Simulation summary

rVV10 predicts that a 2D form of Ga3SeS2 (Cm, no. 8) (2 layers) has a reciprocal of the direction-averaged inverse hole effective mass of 3.019 m_e.
DFT-r2SCAN predicts that the point defect Ru_Fe in Fe2AlGe (P4/mmm, no. 123) (1 in 16) (remark: doubtful: the cells may be in different spin or electronic states, so their differences needn't come from the stated change) has a DOS near E_F (about ±0.4 eV) of 0.735 states/eV per atom, a spin polarization near the Fermi level of -9.33 %, a net spin magnetic moment per cell of 0.805 Bohr magnetons and a highest spin magnetic moment among all atomic sites of 1.473 Bohr magnetons.
DFT-HSE06 gives Cu2ZnSnSe2Te2 (Fmm2) (remark: doubtful) a computed band gap of 0.27 eV.
DFT-PBEsol predicts that PdPt4Ag3 (Amm2, no. 38) has a formation energy per atom of -0.02 eV/atom.
SG4 predicts that the neutral point defect Ge_V (6-fold site) in V5GaGe2 (C2/c, no. 15) (32-atom cell, from the pure elements) (remark: doubtful: it includes the strain energy of another functional's geometry) has an E_form of 1.43 eV.
r²SCAN+D3(BJ) gives Sn2GeS3Se3 (P3m1, no. 156) a computed widest band gap in the vicinity of the Fermi level of 0.458 eV and a computed highest occupied to lowest unoccupied eigenvalue gap of 0.458 eV.
DFT-PBEsol gives the point defect Hg_In in MgHf4InC2 (P-6m2, no. 187) (1 in 4) a DOS near E_F (about ±0.4 eV) of 0.518 states/eV per atom.
DFT-r2SCAN predicts that VNiGa (P-6m2, no. 187) has a formation energy per atom of -0.23 eV/atom.